At the PBEsol level, Co (space group P63/mmc) (under a constant hydrostatic tension of 2 GPa, in shear on (0001) along [1-100], other stresses relaxed, stress and strain counted from the hydrostatic state) shows a bond length d of the most stretched Co–Co pair at a shear strain of 10.5% of 2.671 Å and a bond length d of the most stretched Co–Co pair at a shear strain of 14% of 2.811 Å.